{"compound": "AlLa₃O", "space_group": "Pm-3m, no. 221", "method": "r2SCAN+rVV10", "net magnetic moment [μB per atom]": 0.00}
{"compound": "USr₂BaN₄(001)", "space_group": "Fmm2, no. 42", "method": "r2SCAN", "surface energy [J/m²]": 0.91}